Simulation summary

near-interface O vacancy in SiO2/Si3N4, z = 0.4 Å into a-SiO2 (z = 0 at interface 1), bonding neighbors: 2 Si by HSE (remark: one site in one model; one charge is only metastable; this method missed its lab check) → thermodynamic transition level ε(+1/0) relative to the valence band maximum of amorphous Si3N4 -0.46 eV, thermodynamic transition level (+1/0), energy below the conduction band minimum of amorphous Si3N4 4.90 eV, thermodynamic transition level ε(+1/0) relative to the valence band maximum of amorphous SiO2 1.96 eV, thermodynamic transition level (+1/0), energy below the conduction band minimum of amorphous SiO2 5.51 eV
gas-phase reaction TeMe(OtBu) → TeMe + OtBu by a collision-limit estimate on r2SCAN-D4//PBE0-D3(BJ) (remark: not checked against measurements; spin-orbit coupling is treated only roughly) → upper-bound log10 k(p→∞) at 200 °C, with k in s⁻¹ -3.4, upper-bound log10 k(p→∞) at 300 °C, with k in s⁻¹ 0.4, upper-bound log10 k(p→∞) at 400 °C, with k in s⁻¹ 3.1
SiN:H (amorphous, H content 20 at.%, model Si44N62H26), one Kr atom, lowest-energy interstitial site of one cell, centre 2.15 Å from the nearest pristine host atom, shortest contact with the host Kr···H 2.34 Å by r2SCAN on r2SCAN+rVV10 geometries (remark: not checked against measurements; the glass is a bond-switching model) → solution energy (relative to the free gas, negative if bound) 1.05 eV
gas-phase electron-impact dissociative ionization e + InOI → InI⁺ + O + 2e by CCSD(T)//ωB97X-D3(BJ) (remark: not checked against measurements) → thermodynamic energy threshold E_thr at 0 K 11.18 eV
non-crystalline InGaZnO4 formed by cooling at 270 kelvin per picosecond, Ga atom (bonded to 4 O; 2.76 Å from the defect) at interstitial H (charge -1; as a hydroxyl; nearest metals Zn at 2.4 Å, Ga at 2.4 Å, Ga at 2.8 Å, Ga at 3.4 Å and Ga at 3.6 Å) by LAK on r2SCAN geometries (remark: such values missed their lab check; a learned potential made the glass; metals trap two of the electrons, and in HSE06 such forms are almost never as stable as charge +1; includes a lasting rearrangement of the glass) → gallium-71 quadrupolar coupling C_Q -23.9 MHz
interstitial hydrogen close to the interface between pseudomorphic Al0.25Ga0.75As and GaAs(001), 5.6 Å into the Al0.25Ga0.75As from interface 1, bonded to 1 As + 1 Ga at charge +1, bonded to 1 Al at charge -1 by HSE (remark: one site in one model; a metastable level; this method missed its lab check) → Et − Ev (0/-1), Al0.25Ga0.75As 0.30 eV, (0/-1) charge transition level below the CBM of Al0.25Ga0.75As 1.27 eV
hcp Ru(0001) / Lu-terminated C15 Al2Lu(111) junction, stack given from the bottom up, 4/1 in-plane cell matching, maximum strain 0.4%, parallel close-packed rows by GGA-PBEsol (remark: the same calculation in r2SCAN missed its lab check; an idealized interface) → adhesion work of Al2Lu atop Ru 4.36 J m-2
V [Im-3m] by PBEsol + Boltzmann transport (remark: the phonons aren't converged; the mean free path is too short for Boltzmann transport to be reliable) → phonon-limited electron mean free path at 295 K, calculated as ρλ divided by the phonon-limited resistivity 1.46 nm, electronic mean free path at 295 K, weighted by contribution to the current 1.68 nm
zinc blende indium phosphide [F-43m], Ga-on-P substitution, charge state -2 by r²SCAN → avg. Bader charge (4 In sites, 2.5 Å from defect center) 0.56 e, avg. Bader charge (11 P sites, 4.2 Å from defect center) -0.84 e
electron-induced dipolar dissociation of gaseous Ti(SH)3 into Ti(SH)2⁺ and SH⁻ by ωB97M-V//ωB97X-D3(BJ) (remark: not checked against measurements) → thermodynamic energy threshold E_thr at 0 K 8.57 eV
clean Ru(0001), reaction Ru(acac)2(CO)2 → Ru(acac)2(CO)* + CO* (Ru(acac)2(CO)2 = bis(acetylacetonato)dicarbonylruthenium), supercell area 1.57 nm², p_gas = 10 Pa by transition-state theory on r2SCAN+rVV10 (remark: this method missed its lab check on sticking probabilities; the adsorbed molecule has a nearly broken bond; the product can fall back, so it assumes a further step that takes 1 s) → log10 of the site-normalized net reaction rate in s⁻¹ at 150 °C, with competing channels neglected 0.8, log10 of the site-normalized net reaction rate in s⁻¹ at 250 °C, with competing channels neglected 0.9, log10 of the site-normalized net reaction rate in s⁻¹ at 350 °C, with competing channels neglected 1.0, log10 of the site-normalized net reaction rate in s⁻¹ at 450 °C, with competing channels neglected 1.0
rutile titanium dioxide [P42/mnm], Mn interstitial by r2SCAN with HSE06 band edges (remark: a lower state may be missing; less sure for a partly filled d or f shell; a charge may not be stable; an unsure finite-size correction; the host's gap is unsure) → transition level (7+/6+) above Ev 0.06 eV, transition level (7+/6+) below Ec 3.31 eV
Ir(111), with a quarter layer of O in fcc hollows (2×2), surface Ir atom (bonded to H and 9 Ir; 1.2 Å below the adsorbate-free surface's top heavy atom) beside intact adsorbed C2H6, coverage 0.98 per nm² by PBEsol ΔSCF on r2SCAN+rVV10 geometries → Ir 4f7/2 BE (vs. EF, one-point calibration to experiment) 60.23 eV, binding energy offset of the iridium 4f7/2 photoemission peak from the substrate's own peak -0.58 eV
O2 adsorbed on Rh(111) by RPBE//rev-vdW-DF2 (remark: the same calculation in rev-vdW-DF2 missed its lab check; some starts fell apart, so it may be short-lived) → adsorption energy ΔE_ads (exothermic negative) -0.92 eV, formation energy referenced to gas-phase H2O and H2 3.80 eV
tetragonal perovskite barium titanate, Cr-on-Ti substitution by r2SCAN with HSE06 band edges (remark: the perfect host is probably unstable at 0 K; less sure for a partly filled d or f shell; a charge may not be stable; the host's gap is unsure; this method missed its lab check) → donor level (+/0) above Ev 1.49 eV, donor level (+/0) below Ec 1.82 eV, acceptor level (0/−) above Ev 1.57 eV, acceptor level (0/−) below Ec 1.74 eV
gas-phase reaction Al(CH3CH(CH2)CH3)2(Me-amd) → Al(CH3CH(CH2)CH3)(Me-amd)(CH3) + CH3CHCH2, Me-amd: N,N'-dimethylacetamidinate by PBE0-D3(BJ) → absolute value of the TS imaginary frequency 415 cm⁻¹, transition-state C–C bond length for the bond being broken 2.226 Å, r(Al···C) of the scissile bond in the transition structure 2.07 Å, Al-C separation at the saddle point for the nascent bond 2.218 Å
hydrogen-covered silicon (001)-2×1 surface with its in-plane lattice parameter changed by +1.5%, reaction PH3(g) + H* → PH2* + H2(g) (exchange with a surface group; the two bonds swap partners) at a surface Si atom, 2.44 nm² surface cell by r2SCAN+rVV10 → zero-point vibrational energy (ZPVE) correction to the barrier height, measured from the adsorbed state -0.10 eV, change in the transition-state energy on including ZPE, versus separated reactants -0.05 eV, zero-point energy correction to the adsorption energy before reaction 0.05 eV, ΔE_ZPE of the overall reaction, from separated reactants to separated products -0.10 eV
clean Cu(111), reaction Ru(tmm)(CO)3 → Ru(tmm)(CO)2* + CO* (Ru(tmm)(CO)3 = tricarbonyl(trimethylenemethane)ruthenium) at a full inhibitor layer of hexafluoroacetylacetone (enol) (bound by Hhfac → C5HO2F6* + ½ H2; 2.7 per nm²), supercell area 1.48 nm², p_gas = 10 Pa by transition-state theory on rev-vdW-DF2//r2SCAN+rVV10 (remark: not checked against measurements; a higher saddle may lie on the way; a product has no bond to the surface, and might desorb; from a constrained structure, not a true saddle; the inhibitors move aside, over an unknown barrier; the product can fall back, so it assumes a further step that takes 1 s; with estimated vibrations) → log10 of the site-normalized net reaction rate in s⁻¹ at 150 °C, with competing channels neglected -25.9, log10 of the site-normalized net reaction rate in s⁻¹ at 250 °C, with competing channels neglected -23.3, log10 of the site-normalized net reaction rate in s⁻¹ at 350 °C, with competing channels neglected -21.7
gaseous SiClI3, name: chlorotriiodosilane by CCSD(T)//ωB97X-D3(BJ) (remark: not checked against measurements) → adiabatic ionization energy (rearranged cation) 9.31 eV, vertical electron affinity 0.52 eV, adiabatic EA 1.61 eV, anion vertical detachment energy 2.59 eV
gas-phase reaction Al(CH3)F2 → AlF + CH3F by PBE0-D3(BJ) (remark: not checked against measurements) → heat of reaction, ΔH, at 298 K 330.3 kJ/mol, reaction entropy change, ΔSr, at 298 K and 1 bar 123 J/(mol K)
As2Se3 [C2/m], interstitial Ti by DD-RSH-CAM (remark: this charge state isn't settled) → distance between Ti and its nearest neighbor Se in the -2 charge state 2.33 Å
interstitial Cl in non-crystalline In2O3, charge -1, as a chloride ion, with Cl bonded to In at 2.67 Å, In at 2.72 Å, In at 2.89 Å, In at 2.96 Å by r²SCAN (remark: a learned potential made the glass) → maximum harmonic wavenumber ν̃_max of the defect atoms, host held fixed 257 cm⁻¹, QTAIM charge of that Cl atom -0.70 e
Y,Ce-codoped t-HfO2 (P42/nmc) with 6.25% Y and 3.12% Ce on the cation sublattice and 1.56% of O sites vacant for charge compensation, relaxed lattice parameters and positions (zero stress), one Hf29Y2CeO63 SQS, no configurational averaging by HSE06 on r2SCAN+rVV10 geometries (remark: not checked against measurements) → HOMO energy relative to the polar Pca2_1 phase, anion-aligned -0.10 eV, conduction band minimum relative to that of the polar Pca21 phase (aligned at the anions) 0.31 eV
Ni adatom on Al-terminated D513 Ni2Al3(10-11), unreconstructed, termination with the lowest surface energy by GGA-PBEsol (remark: the same calculation in r2SCAN missed its lab check on pure metals' adatoms) → diffusion barrier Em along [010] 1.15 eV, Ea of diffusion ∥ [010], formation energy included, stoichiometric crystal at 300 °C 1.90 eV